Simulation summary

[transition-state theory on HSE06-D3(BJ)//r2SCAN+rVV10] beta-Si3N4 (0001) surface, 6.0 NH2/nm² + 6.0 NH/nm², reaction N-H* + ZrCl4 → N-ZrCl3* + HCl (first ligand exchange), 1.50 nm² cell (remark: r2SCAN+rVV10 missed its lab check on barriers; a higher saddle may lie on the way; other bonds change too; the products lie above the transition state): log10(k/s⁻¹) from the adsorbed state at 100 °C = -1.3, log10(k/s⁻¹) from the adsorbed state at 200 °C = 1.8, log10(k/s⁻¹) from the adsorbed state at 300 °C = 3.8, log10(k/s⁻¹) from the adsorbed state at 400 °C = 5.2
[PBE0-D3(BJ)/SMD//B3LYP-D4 with 12 explicit outer waters] the aqueous equilibrium C4H6NO4⁻ ⇌ C4H5NO4²⁻ + H⁺, ligand, in any protonation state: L-aspartate (remark: the method's mean absolute error on like measurements is 1.6 log units): pKa value at 25 °C = 8.4
[r2SCAN ΔSCF] amorphous oxide of In and Zn in the atomic ratio 1:3, O atom (neighbours Zn at 1.98 Å (which has 4 O), Zn at 2.00 Å (4 O), Zn at 2.06 Å (4 O), Zn at 2.09 Å (4 O)), defect-free, quenched sample 1 (remark: not checked against measurements; a learned potential made the glass): O 1s XPS binding energy shift vs. the mean over O atoms in the defect-free film = -0.08 eV
[HSE06] 4H-SiC [P63mc], interstitial Au atom, in its lowest form at each charge (remark: not checked against measurements): Fermi level above E_V at which the stable charge state changes between +1 and -1, for a hydrostatic volume change of -1.5% = 2.290 eV, Fermi level above E_V at which the stable charge state changes between +1 and -1, for a hydrostatic volume change of +1.5% = 2.217 eV, ε(+1/-1) − E_VBM at -2% biaxial (001) strain = 2.162 eV, ε(+1/-1) − E_VBM at +2% biaxial (001) strain = 2.146 eV, CTL (+1/-1) from the valence band edge at -1% strain, [100] uniaxial loading, most favourable orientation = 2.184 eV, CTL (+1/-1) from the valence band edge at +1% strain, [100] uniaxial loading, most favourable orientation = 2.214 eV
[transition-state theory on r2SCAN-D4//PBE0-D3(BJ)] gas-phase reaction La(NEt2)3 + NH3 → La(NH2)(NEt2)2 + HNEt2 (remark: not checked against measurements; the saddle lies below the separated products; the reactants first form a complex; the barrier from the reactants' complex may be much higher): decadic logarithm of the rate per molecule (s⁻¹) at T = 200 °C with 100 Pa of the co-reactant = 6.7, decadic logarithm of the rate per molecule (s⁻¹) at T = 300 °C with 100 Pa of the co-reactant = 6.0, decadic logarithm of the rate per molecule (s⁻¹) at T = 400 °C with 100 Pa of the co-reactant = 5.5
[LDA on r2SCAN+rVV10 geometries] short-circuited metal-insulator-metal stack (metal: Cu(001), insulator: wurtzite AlN(0001)), 8 cation planes thick, fcc Cu strained to fit the film, abrupt single-domain model (remark: not checked against measurements; the electrode is strained by up to 6.4%): through-thickness electric field in the film (positive along P, negative against it) = -4.9 MV/cm
[r2SCAN] amorphous oxide of In and Ga in the atomic ratio 1:2, Ga atom (neighbours O at 1.82, 1.82, 1.88 and 1.89 Å; nearest metal Ga at 3.05 Å), defect-free, quenched sample 1 (remark: not checked against measurements; a learned potential made the glass): initial-state gallium 1s core-electron binding energy minus its mean value in the film without defects = 0.10 eV
[transition-state theory on r2SCAN+rVV10] clean Ru(0001) surface, (cyclopentadienyl)trimethoxohafnium adsorbed on a full inhibitor layer of aniline (bound by aniline → C6H6N* + ½ H2; 1.9 per nm²), less one molecule per cell,, 1.57 nm² cell (remark: not checked against measurements; with estimated vibrations): Arrhenius activation energy of molecular desorption at 250 °C = 2.03 eV, log10(A_des / s⁻¹) for molecular desorption at 250 °C = 23.1, log10 of the molecular desorption rate constant in s⁻¹ at 150 °C = -1.1, log10 of the molecular desorption rate constant in s⁻¹ at 250 °C = 3.5, log10 of the molecular desorption rate constant in s⁻¹ at 350 °C = 6.7
[rev-vdW-DF2] CH3CH2CH2CH3(ads) on HfSi(210) (Si-term., b < c < a) (remark: this method missed its lab check on binding energies): ΔG_ads (harmonic approximation, 200 °C, 10 Pa) = 0.62 eV, ΔG_ads (harmonic approximation, 300 °C, 10 Pa) = 0.85 eV, ΔG_ads (harmonic approximation, 400 °C, 10 Pa) = 1.08 eV
[CCSD(T)//ωB97X-D3(BJ)] gas-phase dissociative ionization e⁻ + InMe2(O2CH) → InMe2 + O2CH⁺ (rearranged) + 2 e⁻ (remark: not checked against measurements): E_th (thermochemical, 0 K) = 12.28 eV
[HSE06 on r2SCAN+rVV10 geometries] zinc blende Ga0.75Sc0.25N with Lu on 8.33% of the cation sites, stress-free, one quasi-random Ga32Sc12Lu4N48 cell (remark: this method missed its lab check): calculated E_gap (counting any defect levels) = 3.53 eV
[r2SCAN] ZnO (P63mc) with Sb on 2.08% of the Zn sites (8.8×10²⁰ cm⁻³), periodic array of neutral dopants, at the undoped r2SCAN lattice, site symmetry 3m (remark: not checked against measurements; another form is close in energy, and other methods may prefer it): c-axis strain ε_c for an unconstrained cell = 0.821 %, relative linear expansion perpendicular to c expected on cell optimization = 0.139 %, solute lattice expansion coefficient (linear strain per solute number density) = 4.16 Å^3, calculated shift in band-gap energy when only the dopants' lattice strain is included = -0.025 eV